## (2×1)-reconstructed Si(100) carrying one F on every dimer atom, etch step F2(g) → F (on a further Si) + F (on a further Si and a further Si), with the surface's Si-Si parted (the first reaction of F2 near the Si-Si back bond of (*Si)SiF3; once the site has reacted with 2 F2), 1.18 nm² surface cell
HSE06-D3(BJ)//r2SCAN+rVV10 results
remark: not checked against measurements
adsorption energy before reaction (negative if bound): -0.05 eV
reaction energy (from the separated reactants to the product): -5.53 eV

## α-cristobalite SiO$_2$(101) terminated by 4.9 non-geminal single silanol groups per nm², reaction O-SiMe3* + H2O2 → O-SiMe2(OMe)* + H2O (oxidant's insertion; following O-H* + SiMe3(NMe2) → O-SiMe3* + HNMe2; the grafted Si is bonded to one O of the surface), 1.63 nm² surface cell
HSE06-D3(BJ)//r2SCAN+rVV10 results
remark: not checked against measurements
adsorption energy before reaction (negative if bound): -0.71 eV
reaction energy (from the separated reactants to the separated products): -3.56 eV
reaction energy (from the separated reactants to the separated products, at the best site found): -3.78 eV
reaction energy (from the separated reactants to the adsorbed products, before desorption): -4.23 eV
desorption energy of the gaseous product: 0.66 eV